## clean Ru(0001), reaction HfCpCl3 → Hf(C5H5)Cl2* + Cl* (HfCpCl3 = trichloro(cyclopentadienyl)hafnium) at a full inhibitor layer of acetylacetone (enol) (bound by Hacac → C5H7O2* + ½ H2; 2.5 per nm²), less one molecule per cell,, 1.57 nm² cell
rev-vdW-DF2//r²SCAN+rVV10 results
remark: not checked against measurements; the inhibitors move aside, over an unknown barrier
reaction energy (from the separated reactants to the adsorbed products): -1.64 eV

## reaction NH3* + Cl* → NH2* + HCl* on Mo/Si-terminated tetragonal MoSi2(110)
RPBE//rev-vdW-DF2 results
activation barrier from the separately adsorbed reactants: 1.67 eV

## bare W(110), H2O adsorbed on a full inhibitor layer of butanal (bound by butanal → C4H7O* + ½ H2; 4.0 per nm²), 1.48 nm² cell
rev-vdW-DF2//r²SCAN+rVV10 results
remark: r2SCAN+rVV10 missed its lab check on layers' densities and losses
molecular adsorption energy (negative if bound): -0.63 eV

## gaseous SbH2F, name: fluorodihydridoantimony
PBE0-D3(BJ)//ωB97X-D3(BJ) results
remark: not checked against measurements
vertical ionization energy: 10.25 eV
adiabatic ionization energy (the cation is rearranged): 9.37 eV
adiabatic electron affinity: 0.44 eV
anion vertical detachment energy: 1.91 eV

## [CH3][N]1[Si]2[N]([CH3])[C]12[CH3] adsorbed on Co(0001)
rev-vdW-DF2 results
shortest bond from adsorbate Si to surface Co: 2.19 Å
longest C-N bond length within the adsorbate: 1.44 Å
N-Si bond length within the adsorbate: 1.86 Å
Si-C bond length within the adsorbate: 2.33 Å
C-C bond length within the adsorbate: 1.49 Å

## substitutional chlorine impurity (Cl_O) in an amorphous oxide of Ga and Zn in the atomic ratio 2:1, at an O site originally bonded to Ga at 1.84 Å, Ga at 1.88 Å, Zn at 1.96 Å, Fermi level at the conduction band minimum, against ½Cl2 and ½O2
r2SCAN results
remark: a learned potential made the glass; not checked against measurements; one site in one model
formation energy (charge +1): 1.95 eV

## molybdenite (MoS2) in P6_3/mmc, #194, Zn_Mo
HSE06 results
remark: a further charge may be stable; a charge may not be stable
lowest stable charge: -2 e

## near-interface Ga dangling bond backed by three N, Al2O3 on Al0.25Ga0.75N(0001), 0.9 Å into the Al0.25Ga0.75N from interface 1, the Ga face, (0001), of Al0.25Ga0.75N against Al2O3, total charge +1, reaction: Ga-H + H on an anion → bare Ga + H2
HSE06 results
remark: one path at one site in one model; not checked against measurements
forward barrier: 0.13 eV
reverse barrier: 0.22 eV
reaction energy (final less initial state): -0.10 eV

## solid Ga(C5H7O3)3 (C5H7O3 has SMILES COC(=O)C=C(C)[O-]), molecular crystal, space group P-1, 2 formula units per primitive cell, hypothetical packing copied from the Al analogue
rev-vdW-DF2 results
density: 1.518 g/cm³

## wurtzite OZn in P6_3mc, #186, V_O, charge +1, spin 1/2, about C3v symmetry, nucleus: O with 4 Zn at 1.97 Å, 4.9 Å from the atom with the most spin, mean of 6 alike
r²SCAN on HSE06 geometries results
remark: this charge is never the stable one; in a test radical the isotropic part was over 25% off the all-electron value
isotropic ¹⁷O hyperfine coupling a: -1.55 MHz
axial ¹⁷O hyperfine coupling b (A∥ = a + 2b): -0.28 MHz

## H-passivated 4H-SiC(000-1), reaction H* + H* → H2(g) (recombinative desorption) at two neighbouring top atoms (C-H and C-H), 0.98 nm² cell
rev-vdW-DF2//r²SCAN+rVV10 results
remark: not checked against measurements
reaction energy (to the separated products): 4.18 eV

## cerium-doped ZrO2, monoclinic P21/c polymorph, 12.5% cation-site doping, stress-free, one quasi-random Zr28Ce4O64 cell
r2SCAN results
remark: not checked against measurements
energy relative to the polar Pca21 phase: -25.3 meV per formula unit

## Y-doped wurtzite Al0.67Sc0.33N with Y on 2.08% of cation sites, stress-free, one quasi-random Al31Sc16YN48 cell, uniform polarization reversal through the layered hexagonal structure
r²SCAN+rVV10 results
remark: not checked against measurements
switching barrier: 84.9 meV per formula unit
energy of the reversed state relative to the start, with the dopants left in place: 4.1 meV per formula unit

## gas-phase reaction MoO2Br2 + cyclo[OSiH2OSiH2OSiH2] → MoO2(OSiH2OSiH2OSiH2Br)Br, second reactant: a molecular model of a siloxane ring of three Si; surface modeled: silica
r²SCAN-D4//ωB97X-D3(BJ) results
remark: not checked against measurements
reaction enthalpy at 298 K: -5.7 kJ/mol

## pristine (100) surface of TiN, reaction C6H9* + H2 → hexyne + H* at a full inhibitor layer of 3-hexyne (bound by hexyne → C6H9* + ½ H2; 2.8 per nm²), 1.78 nm² cell
rev-vdW-DF2//r²SCAN+rVV10 results
remark: r2SCAN+rVV10 missed its lab check on layers' densities and losses
activation barrier (from the adsorbed state): 0.65 eV
transition-state energy (relative to the separated reactants): 0.49 eV
reaction energy (from the separated reactants to the adsorbed products): 0.03 eV
reaction energy (from the separated reactants to the separated products): 0.64 eV
desorption energy of the gaseous product: 0.61 eV

## intermediate of the gas-phase ligand exchange Hf(N(CH3)2)4 + BH3 → HfH(N(CH3)2)3 + BH2N(CH3)2, singlet, with both the old and the new bonds
ωB97X-D3(BJ) results
B-N distance (bond that the reaction forms): 1.56 Å
B-N Mayer bond order (bond that the reaction forms): 0.82

## Al3Os2 in I4/mmm, #139, disorder due to antisite defects, long-range order parameter 0.75, where 1 is ordered and 0 random, begun with parallel moments, atoms at rest, averaged over directions
PBEsol + Kubo-Greenwood results
remark: not checked against measurements; the true value may be far higher, owing to localization; spin-orbit coupling, which is left out, would probably raise it
residual resistivity of one spin channel alone (spin parallel to the starting moments): 690 μΩ cm
residual resistivity of one spin channel alone (spin antiparallel to the starting moments): 710 μΩ cm

## one F atom replacing one O atom in a-InGaZnO4, at an O site originally bonded to Ga at 1.89 Å, Zn at 2.07 Å, In at 2.13 Å, Zn at 2.15 Å
HISS results
remark: a learned potential made the glass; not checked against measurements; one site in one model; includes a lasting rearrangement of the glass
transition level below conduction band (+1/-1): -0.25 eV

## gaseous GeH3I, name: iodogermane
r²SCAN-D4//ωB97X-D3(BJ) results
remark: not checked against measurements
adiabatic ionization energy: 9.28 eV
adiabatic electron affinity: 0.83 eV

## Zr(NMe2)4 adsorbed on fluorinated monoclinic ZrO2(-111), with 18.0 F per nm², coverage 0.75 per nm², intact
r²SCAN+rVV10 results
remark: the surface is metastable, as it has a lower form; a bond of the surface opens
net Bader charge on the adsorbate: 0.52 e
vacuum level shift on adsorption: -2.04 eV

## amorphous Si3N4 with 4.3 NH2 and 4.3 NH per nm², inhibitor layer of benzotriazole (bound by benzotriazole + NH2* → C6H4N3* + NH3), 1.16 nm² cell
HSE06-D3(BJ)//r²SCAN+rVV10 results
remark: r2SCAN+rVV10 missed its lab check on layers' densities and losses; one patch of a glass that a learned potential made; the slab has a lower form
saturation coverage (until sites run out or further molecules gain over 0.6 eV less than the first): 3.4 molecules per nm²

## gas-phase reaction cyclo[C(CH3)CH2CH2CHCHCH] → cyclo[C(CH2)CH2CHCHCHCH] + H2
rev-vdW-DF2//PBE0-D3(BJ) results
remark: not checked against measurements
reaction enthalpy at 298 K: 100.7 kJ/mol

## diamond cubic Si in Fd-3m, Zn on Si's site next to a vacancy of Si, charge -1, spin 1/2, about Cs symmetry, nucleus: Si with 3 Si at 2.35 to 2.39 Å and 1 Zn at 2.73 Å, 5.51 Å from the atom with the most spin
r²SCAN on HSE06 geometries results
remark: the isotropic part lacks core polarization
isotropic ²⁹Si hyperfine coupling a: -237 MHz
axial ²⁹Si hyperfine coupling b (A∥ = a + 2b): -19.1 MHz

## dissociative (e,2e) reaction of gas-phase WCl2Br3 leading to neutral WClBr3 and the Cl⁺ ion
PBE0-D3(BJ)//ωB97X-D3(BJ) results
remark: not checked against measurements
thermochemical threshold energy at 0 K: 15.69 eV

## hexagonal GaN, V_Ga-H_i associate, charge -2, Cs symmetry, local vibrational mode: the 3rd highest of 4, a bend or wag of H across its bond to N
r2SCAN results
harmonic wavenumber: 1030 cm-1
harmonic wavenumber (¹⁵N in place of ¹⁴N at an N 1.03 Å from the defect's H): 1027 cm-1

## W native oxide, modeled as a-WO3 with 4.1 OH/nm², MoO2Cl2 adsorbed on a full inhibitor layer of ethanol (bound by EtOH + OH* → C2H5O* + H2O; 3.4 per nm²), less one molecule per cell,, 1.46 nm² cell, gas at 10 Pa
transition-state theory on r²SCAN+rVV10 results
remark: not checked against measurements; one patch of a glass that a learned potential made; with estimated vibrations
log10 of the equilibrium fractional coverage by the intact molecule, ignoring reactions (400 °C): -8.3

## gas-phase dissociation SF3Cl⁺ (in loosely held pieces) → SF2Cl⁺ + F
ωB97M-V//ωB97X-D3(BJ) results
remark: not checked against measurements
dissociation energy at 0 K: 1.48 eV

## the bcc W(110) / 7 atomic planes of bcc Mo(110) / bcc W(110) junction, listed from the bottom up, strained by up to 0.4%, close-packed rows parallel
PBEsol+SOC + Landauer transport results
remark: the same calculation in r2SCAN missed its lab check on sharp joins of pure metals; an idealized interface; may not be converged
specific resistance: 0.196 fΩ m²
mean electron reflection probability: 12.9 %
Landauer conductance per area: 0.6572 ×10¹⁵ S/m²

## SiO2 on Si(001), Si dangling bond (backed by three Si, a model of the Pb1 centre) with added H near the interface, 0.7 Å into the Si from interface 2
HSE06 results
remark: one site in one model; a lower structure may be missing; this method missed its lab check
binding energy (positive if bound) relative to interstitial H 7.1 Å into the Si (Fermi level at the VBM of Si): 2.08 eV
binding energy (positive if bound) relative to interstitial H 7.1 Å into the Si (Fermi level at mid-gap of Si): 2.64 eV
binding energy (positive if bound) relative to interstitial H 7.1 Å into the Si (Fermi level at the CBM of Si): 2.36 eV

## cubic AsB in F-43m, #216, Ti_i
r²SCAN with HSE06 band edges results
remark: a lower state may be missing; less sure for a partly filled d or f shell; a charge may not be stable
transition level above valence band (+2/+1): 0.29 eV
transition level below conduction band (+2/+1): 1.54 eV

## gas-phase dissociative electron attachment e⁻ + AuMe(N2) → Au(N2) + CH3⁻
B2GP-PLYP-D3(BJ)//ωB97X-D3(BJ) results
remark: not checked against measurements; a ligand is only loosely held, with no true bond
thermochemical threshold energy at 0 K: 3.27 eV

## densified amorphous SiO2, one H2O molecule, at one cell's bottleneck, in a ring of 7 Si and 7 O atoms, centred 2.16 Å from the nearest atom of the undisturbed glass, closest contact H to O 1.87 Å, at the transition state
r²SCAN+rVV10 results
remark: the glass is a bond-switching model; a lower path may be missing
Bader charge of the molecule: 0.00 e
longest bond length in the molecule: 0.967 Å
largest displacement of an atom of the glass: 0.36 Å
strain energy of the glass: 0.51 eV